hexagonal GST225 by LAK → calculated excess of the least direct gap over the band gap in LAK 0.00 eV
trigonal AlScMg2Se5 [No. 156] by LAK → calculated excess of the least direct gap over the band gap in LAK 0.45 eV
tetragonal CrMnKTe2 [No. 131] by LAK → calculated excess of the least direct gap over the band gap in LAK 0.02 eV
rhombohedral CuY2LiSe4 [No. 166] by LAK → calculated excess of the least direct gap over the band gap in LAK 0.62 eV
hexagonal NbKS2 [No. 194] by LAK → calculated excess of the least direct gap over the band gap in LAK 0.40 eV
orthorhombic SnNi2S4 [No. 65] by LAK → calculated excess of the least direct gap over the band gap in LAK 0.58 eV